Simulation summary

As1 Ga3 P2 (space group Imm2, orthorhombic), -1.2% axial strain in the [001] direction by GFN1-xTB (tight binding) -> volume 22.8 Å³ per atom
ordered Cd0.5Zn0.5Te (space group R3m, rhombohedral) by WC -> volume 30.8 Å³ per atom